First-principles data

Formula; Symmetry; Theory; Result
Br2Cl2InO4Sc3; Fmm2; r2SCAN+D3(BJ); conduction-band effective mass 0.78 m_0
AgAl4; P-6m2; WC; calculated energy gap 0.00 eV